{"compound": "a-In–Ga–Zn–O with cation ratio In:Ga:Zn = 2:3:1", "system": "In atom (bonded to 6 O; 3.31 Å from the defect) at interstitial H (charge -1; as H on metal; nearest metals In at 2.0 Å, In at 2.0 Å, Ga at 2.6 Å, Zn at 3.2 Å and In at 3.3 Å)", "method": "r²SCAN", "remark": "such values missed their lab check, which had only other elements; a learned potential made the glass; usually not the lowest form at this charge", "C_Q(¹¹⁵In) [MHz]": -110, "asymmetry ηQ of the quadrupole coupling tensor": 0.82}
{"compound": "a-In–Ga–Zn–O with cation ratio In:Ga:Zn = 3:1:1", "system": "In atom (neighbours O at 2.11, 2.12, 2.18, 2.19 and 2.45 Å; H at 1.85 Å; nearest metal Zn at 3.18 Å; 1.85 Å from the defect) at an O vacancy holding one H (charge -1; as H on metal; the missing O was bonded to 3 In and 1 Zn; nearest metals In at 2.0 Å, Zn at 2.2 Å, In at 2.3 Å, In at 2.3 Å and Ga at 3.0 Å)", "method": "r²SCAN", "remark": "such values missed their lab check, which had only other elements; a learned potential made the glass; it may ionize in a larger cell; metals trap two of the electrons, and in HSE06 such forms are almost never as stable as charge +1; includes a lasting rearrangement of the glass", "C_Q(¹¹⁵In) [MHz]": 216, "asymmetry ηQ of the quadrupole coupling tensor": 0.80}
{"compound": "amorphous In-Zn oxide (In:Zn = 5:1)", "system": "In atom (with a share of the trapped electrons; neighbours O at 2.19, 2.24, 2.28 and 2.38 Å; nearest metal In at 2.81 Å; 2.91 Å from the defect) at interstitial H (charge -1; as a hydroxyl; nearest metals Zn at 2.4 Å, In at 2.6 Å, In at 2.9 Å, In at 3.0 Å and In at 3.0 Å)", "method": "HSE06 on r2SCAN geometries", "remark": "such values missed their lab check, which had only other elements; a learned potential made the glass; the structure isn't a minimum in HSE06; it may ionize in a larger cell; metals trap two of the electrons, and in HSE06 such forms are almost never as stable as charge +1; includes a lasting rearrangement of the glass", "C_Q(¹¹⁵In) [MHz]": -258, "asymmetry ηQ of the quadrupole coupling tensor": 0.54}
{"compound": "amorphous In-Ga-Zn oxide (In:Ga:Zn = 4:1:1)", "system": "In atom (bonded to 5 O and 1 H; to 6 O without the defect; 2.04 Å from the defect) at an O vacancy holding one H (charge +1; as H on metal; the missing O was bonded to 3 In and 1 Zn; nearest metals In at 2.2 Å, In at 2.3 Å, Zn at 2.5 Å, In at 2.6 Å and Ga at 3.3 Å)", "method": "LAK on r2SCAN geometries", "remark": "such values missed their lab check, which had only other elements; a learned potential made the glass", "C_Q(¹¹⁵In) [MHz]": 113}
{"compound": "amorphous In2O3", "system": "In atom (bonded to 5 O at 2.05 to 2.30 Å), defect-free, quenched sample 5", "method": "HSE06 on r2SCAN geometries", "remark": "such values missed their lab check, which had only other elements; a learned potential made the glass", "C_Q(¹¹⁵In) [MHz]": 271}
{"compound": "amorphous oxide of In and Ga in the atomic ratio 2:1", "system": "In atom (bonded to 5 O; 2.90 Å from the defect) at interstitial H (charge +1; as a hydroxyl; nearest metals In at 2.5 Å, In at 2.7 Å, Ga at 2.7 Å, In at 2.7 Å and In at 2.9 Å)", "method": "HSE06 on r2SCAN geometries", "remark": "such values missed their lab check, which had only other elements; a learned potential made the glass", "C_Q(¹¹⁵In) [MHz]": -287}
{"compound": "amorphous oxide of In and Zn in the atomic ratio 1:1", "system": "In atom (bonded to 6 O; 3.64 Å from the defect) at an O vacancy holding one H (charge +1; as H on metal; the missing O was bonded to 2 In and 2 Zn; nearest metals Zn at 1.9 Å, In at 2.1 Å, In at 2.2 Å, Zn at 2.3 Å and Zn at 3.0 Å)", "method": "LAK on r2SCAN geometries", "remark": "such values missed their lab check, which had only other elements; a learned potential made the glass", "C_Q(¹¹⁵In) [MHz]": 144}
{"compound": "a-In–Ga–Zn–O with cation ratio In:Ga:Zn = 3:2:1", "system": "In atom (bonded to 5 O and 1 H; to 5 O without the defect; 1.89 Å from the defect) at interstitial H (charge -1; as H on metal; nearest metals In at 1.9 Å, In at 1.9 Å, Zn at 2.3 Å, In at 2.7 Å and Ga at 3.3 Å)", "method": "r²SCAN", "remark": "such values missed their lab check, which had only other elements; a learned potential made the glass; usually not the lowest form at this charge", "C_Q(¹¹⁵In) [MHz]": -162, "asymmetry ηQ of the quadrupole coupling tensor": 0.15}
{"compound": "amorphous In-Zn oxide (In:Zn = 2:1)", "system": "In atom (bonded to 6 O at 2.07 to 2.42 Å), defect-free, quenched sample 8", "method": "r²SCAN", "remark": "such values missed their lab check, which had only other elements; a learned potential made the glass", "C_Q(¹¹⁵In) [MHz]": 166, "asymmetry ηQ of the quadrupole coupling tensor": 0.77}
{"compound": "amorphous oxide of In and Zn in the atomic ratio 1:2", "system": "In atom (bonded to 6 O; 3.37 Å from the defect) at interstitial H (charge -1; as H on metal; nearest metals Zn at 1.8 Å, In at 2.0 Å, Zn at 2.8 Å, Zn at 3.0 Å and In at 3.0 Å)", "method": "LAK on r2SCAN geometries", "remark": "such values missed their lab check, which had only other elements; a learned potential made the glass; usually not the lowest form at this charge", "C_Q(¹¹⁵In) [MHz]": 194}
{"compound": "a-In–Ga–Zn–O with cation ratio In:Ga:Zn = 5:1:3", "system": "In atom (bonded to 6 O; 3.64 Å from the defect) at an O vacancy (charge +2; the missing O was bonded to 1 In, 1 Ga and 1 Zn; nearest metals Ga at 1.8 Å, Zn at 2.1 Å, In at 2.4 Å, Zn at 3.3 Å and In at 3.4 Å)", "method": "HSE06 on r2SCAN geometries", "remark": "such values missed their lab check, which had only other elements; a learned potential made the glass", "C_Q(¹¹⁵In) [MHz]": -210}
{"compound": "amorphous oxide of In and Ga in the atomic ratio 1:1", "system": "In atom (bonded to 6 O at 2.11 to 2.35 Å), defect-free, quenched sample 6", "method": "HSE06 on r2SCAN geometries", "remark": "such values missed their lab check, which had only other elements; a learned potential made the glass", "C_Q(¹¹⁵In) [MHz]": 279}